Computed values

| formula | system | method | remark | result |
|---|---|---|---|---|
| Mo on Zr's site in free-standing monolayer 1T-ZrS2 | - | dielectric-dependent range-separated hybrid r2SCAN | such values missed their lab check | (2+/1+) level relative to the valence band maximum 0.50 eV; (2+/1+) level's depth below the conduction band minimum 2.36 eV; (+2/+1) transition level referenced to vacuum -7.01 eV; (1+/0) level relative to the valence band maximum 0.90 eV; (1+/0) level's depth below the conduction band minimum 1.96 eV; (+1/0) transition level referenced to vacuum -6.61 eV |
| Cl/Mo(100) with 1.3 Cl atoms nm⁻² adsorbed on the originally clean surface | reaction Cl(g) → Cl(surface), 0.79 nm² cell | r2SCAN+rVV10 | this method missed its lab check; a rebuilt layer, which a real surface needn't reach; r2SCAN+rVV10's magnetism here may be an artefact | coverage-averaged reaction energy, 0 → this coverage -4.77 eV |